| crystal | case | method | remark | initial-state gallium 1s core-electron binding energy minus its mean value in the film without defects [eV] | initial-state ΔBE(Ga 1s) vs. the same atom without the defect [eV] |
|---|---|---|---|---|---|
| InGaZnO4 (amorphous) | Ga atom (bonded to 4 O; 3.63 Å from the defect) at interstitial H (charge -1; as H on metal; nearest metals In at 1.7 Å, Ga at 1.9 Å, Ga at 2.9 Å, In at 3.4 Å and In at 3.5 Å) | r²SCAN | not checked against measurements; a learned potential made the glass; usually not the lowest form at this charge; without the cell's charged background, about 0.2 eV higher per unit of positive charge; with the core hole its sign may differ | -0.11 | -0.19 |